First-principles data

## Si: silicon with 1 B added and 3 Si removed, structure e1d10b
r²SCAN results
E − E$_{initial}$: -1.92 eV